Zn₃Al₅ (R3̄m)
functional: DFT-LDA
mean density of states in a window of roughly ±0.4 eV centred on E_F: 0.346 states/eV per atom

LaYCu2O2Te2 (P4mm), neutral La vacancy, 32-atom cell, from the pure elements
functional: MACE-MPA-0+D3(BJ) (machine-learned potential)
defect formation enthalpy ΔH_f: 7.55 eV

Co₂AgCu₃ (P3m1)
functional: PBEsol+DMFT
maximum dynamically screened moment of a d shell in the paramagnetic state: 0.918 Bohr magnetons
maximum short-time (τ = 0) d-shell moment: 1.655 Bohr magnetons

Ti3Se4 (P63/m), Ag substituting for Ti, 1 in 12
functional: r²SCAN
substitution energy E_sub: 3.01 eV

(110)-oriented double perovskite NaBa₂O₆I surface, t_film = 11.7 Å
functional: GGA-PBEsol
electron affinity (EA): 3.51 eV

(101̄0)-oriented Y₃NiIn₅ surface (P6̄2m), t_film = 12.8 Å
functional: GGA-PBEsol
work function φ: 3.67 eV

Sr2CoOsO6 (I4/m), neutral Co-on-Os antisite, 40-atom cell
functional: HSE
total magnetization of the cell: 23 Bohr magnetons
largest local magnetic moment (spin contribution): 3.148 Bohr magnetons

Ta₃In, (110)-cut slab, approximately 7 Å thick, with Pb on the outermost In sites
functional: GGA-PBEsol
mean density of states in a window of roughly ±0.2 eV centred on E_F: 0.871 states/eV per atom

VPt8 (I4/mmm), (110) surface, 11.7 Å film
functional: GGA-PBEsol
work function φ: 5.53 eV

MgZrGa₂ (P4/mmm), silicon-on-gallium substitution, substitution level 1/16
functional: HSE
substitution energy E_sub: 0.52 eV

Ta₂W₃S₅Se₅ (Cm), tellurium-on-selenium substitution (site 1 of 5), substitution level 1/15
functional: vdW-DF-cx
remark: doubtful: it includes the strain energy of another functional's geometry
substitution energy E_sub: 0.93 eV

Ca2Ga7Ge (P-4m2), neutral Ga vacancy (site 3 of 5), 30-atom cell, from the pure elements
functional: DFT-LDA
remark: doubtful: it includes the strain energy of another functional's geometry
defect formation enthalpy ΔH_f: 0.59 eV

(100)-oriented Ti₃Ga surface (Pmmn), t_film = 4.6 Å
functional: r²SCAN
surface energy σ: 2.02 J/m²

Ta2Mo5 (I4/mmm)
functional: r²SCAN
a-axis length: 3.189 Å
lattice constant c: 22.41 Å
calculated density: 12.27 g cm⁻³
nearest-neighbor distance averaged over all atoms: 2.746 Å
min. internuclear distance: 2.720 Å

Y₂N (I4₁/amd)
functional: r²SCAN
calculated density: 5.098 g cm⁻³
nearest-neighbor distance averaged over all atoms: 2.425 Å
average nearest-neighbor distance around N (CN = 6): 2.439 Å

(100)-oriented LaRhPF surface (P4/nmm), t_film = 7.8 Å
functional: r²SCAN+SOC
remark: doubtful: it includes the strain energy of another functional's geometry
surface energy σ: 1.11 J/m²

La4YGa5 (P4/mmm), (101) surface, 7.2 Å film
functional: HSE12s
remark: doubtful: it includes the strain energy of another functional's geometry
surface energy σ: 1.07 J/m²

Ta₂Ru (Fmmm)
functional: r²SCAN+D3(BJ)-ATM+SOC
cell volume per atom: 16.4 Å3/atom

(010)-oriented NiCu₂Sn₄ surface (C2/m), t_film = 6.2 Å
functional: HSE
computed E_g: 0.00 eV

Cs₄Ag₂PBi (Amm2), neutral interstitial bismuth, 32-atom supercell, elemental reference states
functional: SevenNet-l3i5 (machine-learned potential)
defect formation enthalpy ΔH_f: 0.32 eV

(001)-oriented Ti₃Cu₂Al₄ surface (C2/m), t_film = 13.5 Å
functional: HISS
work function φ: 4.24 eV

ordered YSc₁.₅In₁.₅N₄ (Cmm2)
functional: DD-r²SCANH
computed largest spacing between adjacent energy levels near the Fermi level: 2.559 eV
computed HOMO-LUMO gap: 2.559 eV

KNa2P (Pmmn), (100) surface, 19.6 Å film
functional: r²SCAN
ionization potential (IP): 3.24 eV

Ba3CaTe4 (Cmmm)
functional: r²SCAN
E_form: -2.04 eV atom⁻¹

hcp Fe (P6₃/mmc), substitutional iridium, substitution level 1/36
functional: GGA-PBEsol
remark: doubtful
mean density of states in a window of roughly ±0.4 eV centred on E_F: 1.228 states/eV per atom
degree of spin polarisation around E_F: 0.36 %
largest local magnetic moment (spin contribution): 0.847 Bohr magnetons

Fe₃Pt₂Pd (P4/mmm)
functional: PET-OMat-S (machine-learned potential)
remark: without LO-TO splitting
highest optical phonon frequency at Γ: 282 cm^-1

ordered Hf₀.₅Ti₀.₅N (P6₃/mmc), neutral hafnium-on-titanium antisite defect, periodic cell with 32 atoms
functional: r²SCAN
mean outward relaxation of the nearest neighbours around the defect: 0.021 Å
maximum host-atom displacement: 0.028 Å

Au2Ag12In5, (100) film, about 13 Å thick (on the ordered crystal's own axes), with Sn for the outermost In
functional: HSE
mean density of states in a window of roughly ±0.2 eV centred on E_F: 0.286 states/eV per atom

TiRu₂NiAl₂ (P4mm), tin-on-aluminum substitution (next to 5 Al, 4 Ni, 4 Ru and 1 Ti), substitution level 1/8
functional: GGA-PBEsol
mean density of states in a window of roughly ±0.4 eV centred on E_F: 0.427 states/eV per atom

(100)-oriented Pb₃SeTe₂ surface (P4/nmm), t_film = 11.3 Å
functional: GGA-PBEsol
ionization potential (IP): 4.60 eV

Y₄TaN₅ (I4), arsenic-on-nitrogen substitution (6-fold site), substitution level 1/20
functional: r²SCAN
a-axis length: 7.584 Å
lattice constant c: 4.937 Å
average of the 6 shortest interatomic distances from the doping site: 2.611 Å
atomic volume change ΔΩ/Ω_0: 3.723 %

(112̄0)-oriented CaYCu₂Ge₂ surface (P3̄m1), t_film = 6.3 Å
functional: HSE
remark: doubtful: it includes the strain energy of another functional's geometry
surface energy σ: 1.37 J/m²